First-principles data

crystal	space group	case	method	remark	net p-electron spin within the atom's projector augmented-wave sphere [electrons]
beta-Si3N4	-	complex formed by a N vacancy and B incorporated on the Si sublattice, charge -1, spin 1/2, on the N site with 3 Si at a mean 1.73 Å, about Cs symmetry, nucleus: N with 3 Si at 1.71 to 1.80 Å, 1.8 Å from the atom with the most spin, mean of 2 alike	HSE06	this charge is never the stable one	0.015
alpha-Al2O3	R-3c	complex formed by N incorporated on the O sublattice and C incorporated on the O sublattice, charge +1, spin 1, about C1 symmetry, nucleus: N with 1 C at 1.37 Å and 3 Al at 1.90 to 2.05 Å, part of the defect, 1.37 Å from the atom with the most spin	HSE06	the ground state is unsure	0.230
alpha-quartz SiO2	P3_221	Cu interstitial, charge 0, spin 1/2, about C2 symmetry, nucleus: O with 2 Si at 1.63 to 1.64 Å and 1 Cu at 2.15 Å, 2.15 Å from the atom with the most spin, mean of 2 alike	HSE06	this charge is never the stable one	0.007
monoclinic HfO2	-	As incorporated on the O sublattice, charge 0, spin 1/2, on the O site with 3 Hf at a mean 2.08 Å, about C1 symmetry, nucleus: O with 4 Hf at 2.16 to 2.24 Å, 2.79 Å from the atom with the most spin	HSE06	this charge is never the stable one	0.049
HfZrO4	Pc	La on Hf's site, polar orthorhombic phase, Hf and Zr in alternate (001) planes, charge +2, spin 3/2, about C1 symmetry, nucleus: O with 1 O at 2.08 Å, 1 Hf at 2.11 Å, 1 Zr at 2.11 Å and 1 La at 2.32 Å, 5.2 Å from the atom with the most spin	HSE06	a lower, rearranged state exists; the defect's images may have set the spin's place	0.457